DFT results

When the reaction MoF6* + B* → MoF5* + BF* on Mo(110) precovered with 23.2 B per nm² (cell cross-section 1.12 nm^2) is calculated with optB88-vdW//rev-vdW-DF2 (remark: the same calculation in rev-vdW-DF2 missed its lab check on clean surfaces' barriers; the path's real top is probably higher; only an estimate, as no saddle converged), the activation energy Ea (reference: reactants adsorbed separately) is 0.28 eV. We ran optB88-vdW//rev-vdW-DF2 on the NH3* + F* → NH2* + HF* step on the (0001) surface of Ti5Si3 with mixed Si/Ti termination (remark: the same calculation in rev-vdW-DF2 missed its lab check; the program warned about an electronic state) and found that its activation energy Ea (reference: reactants adsorbed separately) is 2.16 eV. When the elementary step CHCHCCHO* + O* → CHCHCCO* + OH* on Rh(100) is calculated with RPBE//rev-vdW-DF2, the activation energy Ea (reference: reactants adsorbed separately) is 1.49 eV. We ran rev-vdW-DF2 on the reaction Cu(P(CH3)3)(acac)* + H* → Cu(P(CH3)3)* + Hacac* on Al/Cu-terminated η2-CuAl(001) (axes b < c < a) (Hacac: acetylacetone (enol), acac: acetylacetonate) (remark: this method missed its lab check; the path's real top is probably higher; only an estimate, as no saddle converged) and found that its activation energy Ea (reference: reactants adsorbed separately) is 1.49 eV. When the reaction ZrHCp2Cl* + H* → ZrCp2Cl* + H2* on Al-terminated D023-ZrAl3(110) is calculated with rev-vdW-DF2 (remark: this method missed its lab check), the activation energy Ea (reference: reactants adsorbed separately) is 1.15 eV. When the reaction Ru(CH2CHCHCH2)(PhEt)* + O* → Ru(CH2CHCHCH)(PhEt)* + OH* on Ru(0001) precovered with 5.0 O per nm² (1.59 nm² cell, PhEt: ethylbenzene) is calculated with RPBE//rev-vdW-DF2 (remark: a pose with a barely broken bond is lower; an adsorbed state may be short-lived), the activation energy Ea (reference: reactants adsorbed separately) is 1.34 eV. We ran RPBE//rev-vdW-DF2 on the reaction Ir(EtCp)(chd)* + O* → Ir(EtCp)* + cyclo[CH(O)CHCH2CH2CHCH]* on Ir(111) precovered with 7.4 O per nm² (1.61 nm² cell, chd: 1,3-cyclohexadiene) (remark: includes a transfer of charge that depends on the cell, and is probably overstated; an adsorbed state may be short-lived; DFT didn't follow the whole path) and found that its activation energy Ea (reference: reactants adsorbed separately) is 2.20 eV. When the NH3* + F* → NH2* + HF* step on the (101) facet of θ-phase CuAl2 with Al/Cu termination is calculated with RPBE//rev-vdW-DF2 (remark: a lower minimum lies just before the saddle), the activation energy Ea (reference: reactants adsorbed separately) is 1.36 eV. We ran optB88-vdW//rev-vdW-DF2 on the reaction Sc(Me-amd)Cp2* + H* → Sc(Me-amd)(Cp)* + CpH* on Al/Sc-terminated Al3Sc(111) precovered with 6.9 H per nm² (2.03 nm² cell, Me-amd: N,N'-dimethylacetamidinate) (remark: the same calculation in rev-vdW-DF2 missed its lab check on clean surfaces' barriers; the layer rearranges into a higher form than its reference, and a lower one may exist; the search may have missed a lower arrangement of the layer; the barrier may be too low, as DFT didn't follow the whole path; DFT didn't follow the whole path; the saddle is mainly another motion than the bond's breaking) and found that its activation energy Ea (reference: reactants adsorbed separately) is 1.63 eV. We ran RPBE//rev-vdW-DF2 on the Hf(NH)F4* + H* → Hf(NH)F3* + HF* step on the (100) surface of HfN with mixed Hf/N termination (remark: freeing the products takes more than this barrier; only an estimate, as no saddle converged; a reactant or product has no intact minimum) and found that its activation energy Ea (reference: reactants adsorbed separately) is 2.94 eV. When the reaction HfCpCl3* + H* → HfCpCl2* + HCl* on Si-terminated HfSi(210) (axes b < c < a) is calculated with optB88-vdW//rev-vdW-DF2 (remark: the same calculation in rev-vdW-DF2 missed its lab check; a reactant or product has no intact minimum), the activation energy Ea (reference: reactants adsorbed separately) is 1.99 eV. When Al(CH3CH(CH2)CH3)2(ad) + RuF5(ad) → Al(CH3CH(CH2)CH3)2F(ad) + RuF4(ad) on RuAl(110) (Al/Ru-terminated) is calculated with optB88-vdW//rev-vdW-DF2 (remark: the same calculation in rev-vdW-DF2 missed its lab check; a lower minimum lies just before the saddle), the activation energy Ea (reference: reactants adsorbed separately) is 0.17 eV. When the reaction Pt(acac)* + O* → Pt* + CH3C(O)2CHC(CH3)O* on Pt(111) (acac: acetylacetonate) is calculated with rev-vdW-DF2 (remark: this method missed its lab check; the path may rise further; the barrier may be too low, as DFT didn't follow the whole path; only an estimate, as no saddle converged), the activation energy Ea (reference: reactants adsorbed separately) is 1.72 eV. We ran rev-vdW-DF2 on the reaction CH3NC(CH3)O* + O* → CH3C(O)NCH2* + OH* on Co(0001) (remark: this method missed its lab check) and found that its activation energy Ea (reference: reactants adsorbed separately) is 1.27 eV.